compound & symmetry & case & functional & remark & result \\
\hline
polar orthorhombic (Pca21) ZrO2 with La on 6.25% of the cation sites and compensating vacancies on 1.56% of the O sites, with the dopants filling adjacent cation planes in turn, normal to the polar phase's b axis & - & stress-free, Zr30La2O63 cell & r2SCAN+rVV10 & not checked against measurements & Hill bulk modulus, B$_{H}$ 196 GPa; Hill shear modulus, G$_{H}$ 98 GPa \\
monoclinic zirconium dioxide & P2$_{1}$/c, #14 & oxygen-site arsenic, charge +2, spin 1/2, on the O site with 3 Zr at a mean 2.09 Å, about C1 symmetry, nucleus: O with 3 Zr at 2.10 to 2.23 Å and 1 As at 2.28 Å, 2.28 Å from the atom with the most spin & DD-PBE0 on HSE06 geometries & this charge is never the stable one; the sign means little, as η is near 1 & e²qQ/h for ¹⁷O 2.05 MHz \\
polar orthorhombic (Pca21) ZrO2 with La on 6.25% of the cation sites and H on 3.12% of the anion sites & - & stress-free, one quasi-random Zr30La2O62H2 cell & GGA-PBEsol & not checked against measurements & calculated band gap E$_{g}$ (counting any defect levels) 3.8 eV \\
a-Si$_{2}$N$_{2}$O surface with 1.7 NH$_{2}$ nm⁻², 3.4 OH nm⁻² and 3.4 NH nm⁻² & - & reaction N-H* + HfCl4 → N-HfCl3* + HCl, 1.18 nm² surface unit cell, gas-phase pressure of 10 Pa & transition-state theory on rev-vdW-DF2//r2SCAN+rVV10 & this method missed its lab check on sticking probabilities; a lower path may exist; includes a surface proton's move; its edge-sharing tetrahedra may be unusually reactive; one patch of a glass that a learned potential made; the slab has a lower form; with estimated vibrations & log10 of the net turnover frequency in s⁻¹ at 150 °C, neglecting competing reactions -6.1; log10 of the net turnover frequency in s⁻¹ at 250 °C, neglecting competing reactions -2.5; log10 of the net turnover frequency in s⁻¹ at 350 °C, neglecting competing reactions -1.5; log10 of the net turnover frequency in s⁻¹ at 450 °C, neglecting competing reactions -1.4 \\
amorphous mixed oxide of indium, gallium and zinc in the atomic proportions 5:1:6 & - & Zn atom (bonded to 4 O; 3.12 Å from the defect) at an O vacancy (charge 0; the missing O was bonded to 2 In and 2 Zn; nearest metals Zn at 1.7 Å, In at 1.8 Å, In at 2.0 Å, Zn at 2.4 Å and Zn at 3.1 Å) & LAK on r2SCAN geometries & such values missed their lab check; a learned potential made the glass & ⁶⁷Zn NQCC (C_Q) -15.6 MHz \\
amorphous In-Ga-Zn oxide (In:Ga:Zn = 4:2:3) & - & O atom (bonded to 2 Ga and 1 Zn; to 1 In, 2 Ga and 1 Zn without the defect; 2.89 Å from the defect) at interstitial H (charge +1; as a hydroxyl; nearest metals Zn at 2.3 Å, In at 2.4 Å, Ga at 2.5 Å, Zn at 2.7 Å and In at 3.0 Å) & r²SCAN & not checked against measurements; a learned potential made the glass; includes a lasting rearrangement of the glass; without the cell's charged background, about 0.2 eV higher per unit of positive charge; with the core hole its sign may differ & initial-state contribution to the O 1s binding energy shift from the average over O atoms in the defect-free film 0.01 eV; ΔE$_{B}$(O 1s, initial state) with respect to the same site in the defect-free cell -0.02 eV \\
SiO$_{2}$ in the α-cristobalite phase with 4.9 F atoms per nm² on its (101) facet & - & recoil ejection of O from the surface, kick 50° from the outward normal at a random open azimuth to the O atom, which has 2 O-Si bonds to the surface and lies 1.42 Å below the highest atom, 1.63 nm² cell at 0 K & r²SCAN & - & mean length of its O-Si bonds to the surface (before the kick) 1.61 Å; Bader effective charge of the struck oxygen atom before momentum transfer -1.61 e; mean Bader charge on the bonded Si neighbors before the kick 3.24 e \\
amorphous mixed oxide of indium, gallium and zinc in the atomic proportions 2:1:2 & - & O atom (neighbours Zn at 1.88 Å (which has 4 O), Zn at 2.01 Å (4 O), In at 2.16 Å (4 O), In at 2.21 Å (5 O); 3.21 Å from the defect) at an O vacancy (charge +1; the missing O was bonded to 1 In, 1 Ga and 1 Zn; nearest metals In at 2.1 Å, Zn at 2.2 Å, Ga at 2.5 Å, Zn at 3.4 Å and Zn at 3.5 Å) & LAK on r2SCAN geometries & a learned potential made the glass; it may ionize in a larger cell; this form is never the stable one in HSE06 & integrated s spin density within the atom's PAW sphere 0.008 electrons; on-site p spin magnetisation within the PAW radius 0.048 electrons \\
a-MoO$_{3}$ surface (4.1 OH nm⁻²) representing the native oxide of molybdenum & - & reaction [C6H6N]* + HfCl4 → Cl* + [C6H6N]HfCl3 at a full inhibitor layer of aniline (bound by aniline + OH* → C6H6N* + H2O; 2.7 per nm²), 1.46 nm² supercell & r2SCAN+rVV10 & not checked against measurements; one patch of a glass that a learned potential made & energy of the separated products relative to the separated reactants 0.61 eV \\
diffusion of subsurface H toward the Al-terminated θ-CuAl$_{2}$(001) surface & - & adsorbate density 9.6 H nm⁻² (7/cell), subsurface-to-surface path of the weakest-bound atom between its lowest-energy sites, initial depth up to 2.15 Å, remaining adsorbates on the surface & r2SCAN+rVV10 on rescaled rev-vdW-DF2 geometries & not checked against measurements; the saddle leads to a state with another adatom moved & overall barrier height excluding zero-point energy 0.48 eV \\
gas-phase reaction Pt(MeCp)(CH3)3 → Pt(MeCp)(CH3)2 + CH3 & - & - & a collision-limit estimate on CCSD(T)//PBE0-D3(BJ) with Lindemann falloff & not checked against measurements & log k upper limit (base 10, k in s⁻¹) at 300 °C and 100 Pa N$_{2}$ -1.7 \\
CH$_{3}$NH$_{2}$* on Al/Co-terminated CoAl(110) & - & - & r2SCAN+rVV10//rev-vdW-DF2 & the same calculation in rev-vdW-DF2 missed its lab check; the slab's lower magnetic state isn't used & ΔE$_{ads}$ (negative for stable adsorption) -1.29 eV; E$_{form}$ (ref. CH$_{4}$(g), NH$_{3}$(g), H$_{2}$(g)) -0.14 eV \\
low-density a-InGaZnO$_{4}$ (ρ = 4.75 g/cm³) & - & O atom (bonded to 3 In and 1 Ga at 1.91 to 2.65 Å), quenched sample no. 2, free of defects & LAK on r2SCAN geometries & such values missed their lab check; a learned potential made the glass & ¹⁷O quadrupole coupling constant (C_Q) 3.99 MHz \\
acetic acid adsorbed on Si0.5Ge0.5(100)-(2×1), with one H on each dimer atom & - & 0.82 intact molecules per nm² & r2SCAN+rVV10 in VASP & not checked against measurements; one random arrangement of the alloy; at best metastable, as a reacted form is lower in r2SCAN+rVV10 & binding energy to the surface (negative if bound) -0.38 eV \\
Ru4 Sn6 Y1 & I$\bar{4}$2m, #121 & crystal structure from r2SCAN & LAK & - & ⟨v$_{F}$⟩ 1.67 ×10⁵ m/s \\
Ag1 Si1 Y1 & P$\bar{6}$2m, #189 & crystal structure from r2SCAN & LAK & - & (ρ₀λ)_a, constant mean free path 168 ×10⁻¹⁶ Ω m²; product of bulk resistivity and electron mean free path for current along c, with constant mean free path 60.8 ×10⁻¹⁶ Ω m²; ρ×λ figure of merit (constant mean free path, from the isotropic average of the conductivity tensor) 106 ×10⁻¹⁶ Ω m² \\